| Formula | Symmetry | Functional | mh* (harmonic average over directions) [m_0] |
|---|---|---|---|
| GaAl4P3As2 | Imm2 | revPBE | 0.400 |
| BaSrZrTiO6 | Pmmm | PBE+rVV10L | 1.238 |